Calculated properties

| Compound | Symmetry | System | Method | Result |
|---|---|---|---|---|
| orthorhombic Ge4Ni4Ti3 | Immm | - | vdW-DF3-opt1 | calculated electronic band gap 0.00 eV |
| ZrSSe | Pmn21 | - | r2SCAN+rVV10 | electron effective mass m* 0.70 mₑ |
| trigonal Nb3S4Se4Ti | P3m1 | at 1.5 gigapascals | HSE06+D3(BJ) | calculated electronic band gap 0.00 eV |
| tetragonal BaK2Se4Si | I-42m | - | DFT-PBEsol | electron effective mass m* 0.27 mₑ |
| monoclinic NiPd2RuSi4 | Pm | - | DFT (LDA) | DOS near EF (about ±0.2 eV) 0.225 states/eV per atom |
| rhombohedral CrN4NbV2 | R3m | - | DFT-r2SCAN | DOS near EF (about ±0.2 eV) 0.624 states/eV per atom; spin polarization near EF 46.47 %; max. atomic spin moment ms 2.733 μB |
| trigonal MgPd2Si2Sr | P-3m1 | - | HSE12 | calculated electronic band gap 0.00 eV |
| tetragonal AlN5Sc4 | I4/m | - | DFT (LDA) | calculated direct band gap 1.060 eV |